First-principles data

Calculations on a pair made of a nitrogen substitutional on oxygen and the indium vacancy in InGaZnO₄ (space group P2/m) (Ga and Zn ordered in rows, charge +1, spin 1/2, on the In site with 6 O at a mean 2.19 Å and the O site with 1 Ga and 3 In at a mean 2.15 Å, about C1 symmetry, nucleus: O with 1 N at 1.37 Å and 2 In at 2.21 to 2.26 Å, 1.37 Å from the atom with the most spin) with r2SCAN on HSE06 geometries (remark: in a test radical the isotropic part was over 25% off the all-electron value) yield an a_iso(¹⁷O) of -29.5 MHz and a uniaxial hyperfine constant b of the oxygen-17 nucleus (A∥ = a + 2b) of -24.9 MHz. With DFT-HSE06, we obtain for a pair made of a zirconium substitutional on silicon and a copper interstitial defect in alpha-quartz SiO₂ (space group P3₂21) (charge 0, spin 1/2, about C1 symmetry, nucleus: O with 2 Si at 1.63 to 1.64 Å and 1 Cu at 2.19 Å, 2.19 Å from the atom with the most spin) (remark: this charge is never the stable one) an a_iso(¹⁷O) of -24.9 MHz, a uniaxial hyperfine constant b of the oxygen-17 nucleus (A∥ = a + 2b) of -1.96 MHz, an electric quadrupole interaction constant eQV_zz/h of O-17 of -5.14 MHz, an EFG asymmetry parameter η of 0.60, a net spin within the atom's Voronoi cell of 0.018 electrons and a net s-electron spin within the atom's projector augmented-wave sphere of 0.003 electrons. With PBEsol on HSE06 geometries, we obtain for a pair made of a titanium substitutional on hafnium and a zirconium substitutional on hafnium in monoclinic HfO₂ (charge +1, spin 1/2, about C1 symmetry, nucleus: O with 3 Hf at 2.03 to 2.19 Å, 2.76 Å from the atom with the most spin) an a_iso(¹⁷O) of -4.66 MHz, a uniaxial hyperfine constant b of the oxygen-17 nucleus (A∥ = a + 2b) of -9.57 MHz and a net spin within the atom's Voronoi cell of 0.061 electrons. With r2SCAN on HSE06 geometries, we obtain for Li on Mg's site next to N on O's site in MgO (space group Fm-3m) (charge +1, spin 1/2, about C1 symmetry, nucleus: O with 5 Mg at 2.02 to 2.07 Å and 1 Li at 2.22 Å, 2.74 Å from the atom with the most spin) (remark: this charge is never the stable one; in a test radical the isotropic part was over 25% off the all-electron value) an a_iso(¹⁷O) of -3.70 MHz and a uniaxial hyperfine constant b of the oxygen-17 nucleus (A∥ = a + 2b) of -3.98 MHz. Calculations on a pair made of a magnesium substitutional on hafnium and a tungsten substitutional on hafnium in ordered Hf₀.₅Zr₀.₅O₂ (space group Pc) (polar orthorhombic phase, Hf and Zr in alternate (001) planes, charge -2, spin 1, about C1 symmetry, nucleus: O with 1 W at 2.09 Å, 2 Zr at 2.16 to 2.25 Å and 1 Hf at 2.24 Å, 2.09 Å from the atom with the most spin) with DD-PBE0 on HSE06 geometries yield an a_iso(¹⁷O) of 1.33 MHz, a uniaxial hyperfine constant b of the oxygen-17 nucleus (A∥ = a + 2b) of 1.91 MHz and a net spin within the atom's Voronoi cell of 0.062 electrons. Calculations on a pair made of a hafnium substitutional on indium and a zinc substitutional on indium in c-In₂O₃ (charge +1, spin 1/2, on the In site with 6 O at a mean 2.19 Å and the In site with 6 O at a mean 2.19 Å, about C1 symmetry, nucleus: O with 1 Zn at 2.08 Å and 3 In at 2.24 to 2.43 Å, with the most spin) with r2SCAN on HSE06 geometries (remark: a lower, rearranged state exists; in a test radical the isotropic part was over 25% off the all-electron value) yield an a_iso(¹⁷O) of -64.0 MHz and a uniaxial hyperfine constant b of the oxygen-17 nucleus (A∥ = a + 2b) of -64.6 MHz. Calculations on Ca on Al's site next to Zr on Al's site in α-Al2O3 (space group R-3c) (charge -1, spin 1/2, about C3 symmetry, nucleus: O with 3 Al at 1.82 to 1.97 Å and 1 Zr at 2.08 Å, 2.08 Å from the atom with the most spin, mean of 3 alike) with PBEsol on HSE06 geometries yield an a_iso(¹⁷O) of 1.87 MHz, a uniaxial hyperfine constant b of the oxygen-17 nucleus (A∥ = a + 2b) of -2.86 MHz and a net spin within the atom's Voronoi cell of 0.038 electrons. Calculations on Hf on Zr's site next to N on O's site in monoclinic ZrO2 (space group P21/c) (charge 0, spin 1/2, on the O site with 3 Zr at a mean 2.09 Å, about C1 symmetry, nucleus: O with 3 Zr at 2.17 to 2.27 Å and 1 Hf at 2.24 Å, 2.96 Å from the atom with the most spin) with DFT-HSE06 (remark: this charge is never the stable one) yield an a_iso(¹⁷O) of -5.05 MHz, a uniaxial hyperfine constant b of the oxygen-17 nucleus (A∥ = a + 2b) of -2.37 MHz, an electric quadrupole interaction constant eQV_zz/h of O-17 of -0.84 MHz, an EFG asymmetry parameter η of 0.81, a net spin within the atom's Voronoi cell of 0.014 electrons and a net s-electron spin within the atom's projector augmented-wave sphere of 0.001 electrons. With DFT-HSE06, we obtain for Ag on Sn's site in rutile SnO2 (space group P42/mnm) (charge 0, spin 1/2, about C2h symmetry, nucleus: O with 1 Ag at 2.03 Å and 2 Sn at 2.07 to 2.09 Å, 2.03 Å from the atom with the most spin, mean of 2 alike) an a_iso(¹⁷O) of -14.8 MHz, a uniaxial hyperfine constant b of the oxygen-17 nucleus (A∥ = a + 2b) of -6.66 MHz, an electric quadrupole interaction constant eQV_zz/h of O-17 of 9.42 MHz, an EFG asymmetry parameter η of 0.74, a net spin within the atom's Voronoi cell of 0.036 electrons and a net s-electron spin within the atom's projector augmented-wave sphere of 0.002 electrons. With r2SCAN on HSE06 geometries, we obtain for a pair made of a fluorine substitutional on oxygen and a fluorine substitutional on oxygen in hexagonal GeO₂ (charge -1, spin 1/2, about C1 symmetry, nucleus: O with 2 Ge at 1.72 to 1.81 Å, 3.96 Å from the atom with the most spin) (remark: this charge is never the stable one; in a test radical the isotropic part was over 25% off the all-electron value) an a_iso(¹⁷O) of -99.4 MHz and a uniaxial hyperfine constant b of the oxygen-17 nucleus (A∥ = a + 2b) of -8.78 MHz. Calculations on a pair made of a nitrogen substitutional on oxygen and a hydrogen interstitial defect in cubic Y₂O₃ (charge -1, spin 1/2, about C1 symmetry, nucleus: O with 4 Y at 2.21 to 2.28 Å, 4.42 Å from the atom with the most spin) with r2SCAN on HSE06 geometries (remark: this charge is never the stable one; in a test radical the isotropic part was over 25% off the all-electron value) yield an a_iso(¹⁷O) of -17.1 MHz and a uniaxial hyperfine constant b of the oxygen-17 nucleus (A∥ = a + 2b) of -3.83 MHz. With DD-PBE0 on HSE06 geometries, we obtain for N on O's site in ZrSiO4 (space group I41/amd) (charge +2, spin 1/2, about C1 symmetry, nucleus: O with 1 N at 1.40 Å, 1 Si at 1.78 Å and 2 Zr at 2.45 to 2.53 Å, 1.4 Å from the atom with the most spin) (remark: a lower, rearranged state exists) an a_iso(¹⁷O) of -16.9 MHz, a uniaxial hyperfine constant b of the oxygen-17 nucleus (A∥ = a + 2b) of -15.2 MHz, an electric quadrupole interaction constant eQV_zz/h of O-17 of -12.8 MHz and a net spin within the atom's Voronoi cell of 0.073 electrons. With DD-PBE0 on HSE06 geometries, we obtain for C on O's site in hexagonal La2O3 (space group P-3m1) (charge 0, spin 1, on the O site with 6 La at a mean 2.73 Å, about C2h symmetry, nucleus: O with 4 La at 2.36 to 2.43 Å, 4.6 Å from the atom with the most spin, mean of 4 alike) an a_iso(¹⁷O) of -0.45 MHz, a uniaxial hyperfine constant b of the oxygen-17 nucleus (A∥ = a + 2b) of -0.24 MHz, an electric quadrupole interaction constant eQV_zz/h of O-17 of -0.48 MHz and a net spin within the atom's Voronoi cell of 0.003 electrons. With DD-PBE0 on HSE06 geometries, we obtain for a pair made of a carbon substitutional on oxygen and a carbon substitutional on oxygen in beta-Ga₂O₃ (charge +1, spin 1/2, on the O site with 3 Ga at a mean 1.91 Å and the O site with 3 Ga at a mean 1.91 Å, about Ci symmetry, nucleus: O with 4 Ga at 1.87 to 2.05 Å, 2.8 Å from the atom with the most spin, mean of 2 alike) an a_iso(¹⁷O) of 0.33 MHz, a uniaxial hyperfine constant b of the oxygen-17 nucleus (A∥ = a + 2b) of -5.29 MHz, an electric quadrupole interaction constant eQV_zz/h of O-17 of -1.76 MHz and a net spin within the atom's Voronoi cell of 0.029 electrons. With DD-PBE0 on HSE06 geometries, we obtain for a cobalt substitutional on titanium in anatase TiO₂ (space group I4₁/amd) (charge +2, spin 3/2, about C1 symmetry, nucleus: O with 1 Co at 1.85 Å and 2 Ti at 1.97 Å, 1.85 Å from the atom with the most spin) (remark: a lower, rearranged state exists) an a_iso(¹⁷O) of -2.28 MHz, a uniaxial hyperfine constant b of the oxygen-17 nucleus (A∥ = a + 2b) of 2.56 MHz, an electric quadrupole interaction constant eQV_zz/h of O-17 of -6.29 MHz and a net spin within the atom's Voronoi cell of 0.038 electrons. With DFT-HSE06, we obtain for a pair made of a carbon substitutional on nitrogen and a phosphorus substitutional on silicon in Si₂N₂O (space group Cmc2₁) (charge +1, spin 1/2, about C1 symmetry, nucleus: O with 2 Si at 1.61 to 1.63 Å, 2.79 Å from the atom with the most spin) an a_iso(¹⁷O) of -0.57 MHz, a uniaxial hyperfine constant b of the oxygen-17 nucleus (A∥ = a + 2b) of -2.64 MHz, an electric quadrupole interaction constant eQV_zz/h of O-17 of -5.21 MHz, an EFG asymmetry parameter η of 0.02, a net spin within the atom's Voronoi cell of 0.013 electrons and a l = 1 component of the spin population in the atom's PAW sphere of 0.011 electrons. With PBEsol on HSE06 geometries, we obtain for a pair made of an aluminum substitutional on silicon and silicon on the hafnium site in zircon-type HfSiO₄ (charge 0, spin 1/2, about C1 symmetry, nucleus: O with 2 Si at 1.64 to 1.93 Å and 1 Hf at 2.19 Å, 2.48 Å from the atom with the most spin) (remark: a lower, rearranged state exists) an a_iso(¹⁷O) of -9.13 MHz, a uniaxial hyperfine constant b of the oxygen-17 nucleus (A∥ = a + 2b) of -2.86 MHz, an electric quadrupole interaction constant eQV_zz/h of O-17 of 4.10 MHz and a net spin within the atom's Voronoi cell of 0.017 electrons.